Computed values

crystal	symmetry	case	theory	remark	result
Zr₃AlB	Pm-3m	-	PBEsol	-	calculated band gap 0.00 eV
Ba2SnPbO6	P4/mmm	1 + 1 superlattice	r2SCAN	-	density 7.740 g/cm³; mean distance to the nearest neighbour 2.252 Å; lattice constant a 4.210 Å; lattice constant c 8.433 Å; mean distance from Sn to its 6 nearest neighbours 2.082 Å; mean distance from Pb to its 6 nearest neighbours 2.130 Å
Ba₆S₅	C2/m	-	SCAN+rVV10	doubtful: it includes the strain energy of another functional's geometry	formation energy -2.21 eV/atom
MnAg₄ZnAl₂	P4/mmm	-	PET-OMat-S (machine-learned potential)	-	shear modulus (Hill average) 26.37 GPa; Young's modulus (Hill average) 72.26 GPa; elastic constant C11 133.5 GPa; elastic constant C12 59.75 GPa; elastic constant C13 87.85 GPa; elastic constant C33 96.93 GPa
Nb₅V₅Pd₂	Pmma	2/2 superlattice	r2SCAN	-	formation energy -0.05 eV/atom
PtSiGe	P4/nmm	1/1 superlattice	PET-OMAD-S (machine-learned potential)	-	volume 16.9 Å³/atom
MoWPt₄Co₂	C2/m	2/2 superlattice	SOGGA11	-	density of states within about 0.4 eV of the Fermi level 0.988 states/eV per atom; spin polarisation near the Fermi level -13.00 %; largest spin moment on one atom 0.661 μB
CaSn₂S₃	P-3m1	-	PET-MAD-S 1.6 (machine-learned potential)	-	bulk modulus 59 GPa